r²SCAN gives Ag1 Au3 In1 La1 (R3m) a formation energy from the elements of -0.49 eV per atom.
r²SCAN predicts that MgGa2S2Te2 (C2) has a formation energy from the elements of -0.82 eV per atom.